Computed values

| compound | system | theory | remark | ΔE_mix vs. isostructural 2D GaSe and 2D GaTe [meV atom⁻¹] |
|---|---|---|---|---|
| Ga₆SeTe₅ | two-dimensional crystal | PET-OMAD-S+D3(BJ) (machine-learned potential) | doubtful: the cell and its end members may not have kept one structure | 4.689 |
| ordered GaTe₀.₅Se₀.₅ | two-dimensional crystal | DFT-PBEsol | doubtful: the cell and its end members may not have kept one structure | 8.514 |